First-principles data

Compound; Symmetry; Case; Method; Remark; Result
Rb₂TeCl₆ (rubidium hexachlorotellurate); I4/m; (101) facet, 5.9 Å film; LDA; doubtful: it includes the strain energy of another functional's geometry; surface formation energy 0.17 J/m2
Sr₃Rh₈B₆; Fmmm; neutral V_Rh (site 3 of 3), 34-atom cell; HSE12s; -; DOS near E_F (about ±0.4 eV) 0.217 states/eV per atom
Cs₂MnF₅; P4/mmm; Mg_Mn, 1 in 4; r²SCAN+rVV10; not the ground state; ΔE_sub -1.63 eV
HfGe; Cmcm; (110) facet, 10.4 Å film; LDA; -; DOS near E_F (about ±0.2 eV) 0.578 states/eV per atom
PdPt₃Si₄; Pm; -; AM05; doubtful: it includes the strain energy of another functional's geometry; excess enthalpy over a mechanical mixture of Pnma PtSi and Pnma PdSi -6.630 meV/atom
Hf₃NbN₄; R3̄m; (112̄0) facet, 7.9 Å film; PBEsol; -; WF 3.64 eV
Ni₈ZnSi₂; Immm; -; PBEsol; -; Θ_D (elastic) 468.4 K
ordered Sn₀.₅Ge₀.₅N; Ima2; Bi_Sn, 1 in 8; PBEsol; doubtful: the moment doesn't fit the electron count, so bands are partly filled on this k-mesh; "calculated width of the largest electronic gap close to E_F 0.422 eV; calculated gap between the highest occupied and lowest unoccupied levels 0.000 eV"
cassiterite (tin dioxide); -; (101) facet, 5.3 Å film; rigid-ion Morse (force field); -; surface formation energy 1.97 J/m2
Zr₂NiZn₃; -; (101̄0)-oriented film, about 9 Å thick (on the ordered crystal's own axes), with Hg for the outermost Zn; BEEF-vdW; doubtful; WF 4.04 eV
Zr₂TiGeO₈; P2; Bi_Ge, 1 in 4; HSE06; -; ΔE_sub 3.12 eV
BaAg₂HfSe₄; I222; (001) facet, 4.2 Å film; HSE06; -; calculated E_g (direct) 3.338 eV
CaAl₂O₄ (monocalcium aluminate); P2₁/m; -; mTASK; -; "calculated width of the largest electronic gap close to E_F 7.708 eV; calculated gap between the highest occupied and lowest unoccupied levels 7.708 eV"
HfCo₂B₂; I4/mmm; (100) facet, 6.8 Å film; LDA; doubtful: it includes the strain energy of another functional's geometry; surface formation energy 3.72 J/m2
ordered Si₀.₇₅Ge₀.₂₅SSe; P1; -; HSE12; -; calculated VBM–CBM gap 3.61 eV
Sr6Pt2Au; P-31m; (11-20) surface, 3.7 Å film; HISS; -; WF 2.60 eV